Computed values

With r2SCAN+rVV10//rev-vdW-DF2, we obtain for MoO2I2* + Zn* → MoO2I* + ZnI* on Mo(110) (remark: the same calculation in rev-vdW-DF2 missed its lab check; the barrier may be too low, as DFT didn't follow the whole path) an activation barrier from the separately adsorbed reactants of 1.10 eV.

With RPBE//rev-vdW-DF2, we obtain for CH2C(C)CHO* + O* → CH2C(C)CO* + OH* on Ru(10-15) an activation barrier from the separately adsorbed reactants of 2.20 eV.